Formula & Symmetry & Functional & Magnetic moment [μB per atom] \\
\hline
Cu$_{2}$Li$_{2}$TeO$_{6}$ & C2/m, monoclinic & r2SCAN meta-GGA & 0.0 \\
Na3CoCr3O8 & R-3m & r2SCAN+U & 0.0 \\